Tersoff (force field) gives SiGe7 (Amm2) (-1% uniaxial strain along [010]) a lowest q = 0 optical phonon frequency ν_opt (minus sign if imaginary) of 109.6 1/cm.

PET-OMat-S+D3(BJ) (machine-learned potential) predicts that CdHgSTe (P3m1, #156) (-0.8% (0001) biaxial strain) has a lowest q = 0 optical phonon frequency ν_opt (minus sign if imaginary) of 14.30 1/cm.